Computed values

HoCoSi2 in Cmcm, face: (0 1 0) / r²SCAN, with faces that a learned potential relaxed and DFT didn't / formation energy of a 5 nm particle, from slabs that a learned potential relaxed and DFT didn't: -0.543 eV per atom